compound, system, theory, remark, result
"otherwise clean Si(001)-2×1, with one C atom in the nearest like top site that isn't bonded to the site", "reaction PH2* → PH* + H* (decomposition of an adsorbed fragment; the group's H moves to a surface Si atom that is two bonds from its site) at the two atoms of one dimer (Si-PH2 and Si-H), 2.36 nm² cell", rev-vdW-DF2//r2SCAN+rVV10, r2SCAN+rVV10 missed its lab check on barriers; a bare dimer is flat rather than buckled in some state; its electronic state is in doubt, energy barrier of the reverse step 0.60 eV
Cl-covered Si(001)-2×1, "reaction SiH4(g) + Cl* → H* + SiH3Cl(g) (exchange with a surface group; the two bonds swap partners) at a surface Ge atom next to Ge, 2.36 nm² cell", RPBE//r2SCAN+rVV10, not checked against measurements; a higher saddle may lie on the way; other bonds change too; the saddle covers only a later part of the step; the saddle covers only part of the step, "energy barrier of the reverse surface reaction, from adsorbed products 1.38 eV"
single-silanol-terminated (101) surface of α-cristobalite SiO2 with a hydroxyl density of 4.9 nm⁻², "etch step (*O)3SiF + HCl(g) + H2O(g) → (*O)2SiClF + *OH + H2O(g) (HCl breaking the Si-O back bond, with H2O as the proton's relay), in-plane cell area of 1.63 nm²", RPBE//r2SCAN+rVV10, r2SCAN+rVV10 missed its lab check on barriers; a higher saddle may lie on the way, "backward activation energy Ea,b (adsorbed products as reference) 0.61 eV"
δ-ZnCl2(100) surface, "ligand transfer Cl* + Al(CH3)3 → CH3* + AlCl(CH3)2, which hands CH3 to a top Zn atom (originally bonded to 4 Cl), cell area 1.82 nm²", RPBE//r2SCAN+rVV10, r2SCAN+rVV10 missed its lab check on barriers, transition-state energy relative to the adsorbed products 0.06 eV
SiO2 on Si0.75Ge0.25(110) strained to the silicon lattice, "Si dangling bond (backed by three Si, a centre of the Pb family) near the interface, 0.9 Å into the Si0.75Ge0.25 from interface 1, total charge 0, reaction: Si• + NH3 → Si-NH2 + H", RPBE, "one path at one site in one model; the bonds that change differ from those named; the released atom ends up bonded, not free; the products have a lower arrangement; not checked against measurements", ETS − EFS 0.16 eV
an O vacancy near the interface of orthorhombic HfO2(100) on amorphous SiO2, "1.9 Å into the amorphous SiO2 from interface 1, total charge 0, reaction: Si-Si + H2 → Si-H + H-Si", r2SCAN, one path at one site in one model; may include a change elsewhere in the stack; the products have a lower arrangement; not checked against measurements, "ETS − EFS 1.97 eV; reaction energy, ΔE 0.42 eV"
near-interface oxygen vacancy in the Al2O3/In-terminated InAs(001) stack, "0.4 Å into the amorphous Al2O3 from interface 1, the upper cation-terminated (001) face of InAs against Al2O3, total charge 0, reaction: the O vacancy + H2 → 2 H on its cations", r2SCAN, one path at one site in one model; the H2 is bound to the site; an end point may not be fully relaxed; may include a change elsewhere in the stack; not checked against measurements, ETS − EFS 0.91 eV
amorphous Ta2O5 with 4.7 OH/nm², "reaction O-Hf(C5H5)(NMe2)2* + H2O → O-Hf(C5H5)(NMe2)(OH)* + HNMe2 (co-reactant's ligand exchange; following O-H* + HfCp(NMe2)3 → O-Hf(C5H5)(NMe2)2* + HNMe2; the grafted Hf is bonded to one O of the surface), surface supercell of 1.27 nm²", HSE06-D3(BJ)//r2SCAN+rVV10, r2SCAN+rVV10 missed its lab check on barriers; a higher saddle may lie on the way; a lower path may exist; one patch of a glass that a learned potential made; other bonds change too; the barrier may be largely the molecule's release from another site; the starting surface has a lower form, "energy barrier of the reverse surface reaction, from adsorbed products 0.96 eV"
adsorbate-free Pt(111), "reaction Hf(NMe2)4 → Hf(NMe2)3* + NMe2* (dissociative adsorption), surface supercell of 1.07 nm²", r2SCAN+rVV10, this method missed its lab check on barriers; a higher saddle may lie on the way; crowded by its periodic images; its electronic state is in doubt; the saddle covers only a later part of the step; the saddle covers only part of the step, energy barrier of the reverse step 0.06 eV
clean C(100)-(2×1) diamond with symmetric dimers, "etch step NF3(g) → F (on 1 C) + NF2 (near the surface, with no covalent bond to it) (NF3 breaking its N-F bond), in-plane cell area of 1.01 nm²", rev-vdW-DF2//r2SCAN+rVV10, not checked against measurements; a structure isn't fully relaxed; its electronic state is in doubt; r2SCAN+rVV10's magnetism here may be an artefact, Ea (reverse) 1.73 eV
dangling bond of Si3≡Si• type near the Si(001)/HfSiO4 interface, "0.6 Å into the Si from interface 1, the upper (001) face of Si against HfSiO4, total charge 0, reaction: Si• + H2S → Si-SH + H", RPBE, "one path at one site in one model; a route with other bond changes is lower; the released atom ends up bonded, not free; an end point may not be fully relaxed; more than one step, with one saddle converged; not checked against measurements", ETS − EFS 0.33 eV
near-interface Si dangling bond with three O neighbours in SiO2 on the polar 4H-SiC surfaces, "4.6 Å into the amorphous SiO2 from interface 1, the Si face, (0001), of 4H-SiC against SiO2, total charge 0, reaction: Si-H + H2S → Si-SH + H2", r2SCAN, one path at one site in one model; an end point may not be fully relaxed; the path dips below its end; the products have a lower arrangement; not checked against measurements, "ETS − EFS 2.23 eV; reaction energy, ΔE -0.25 eV"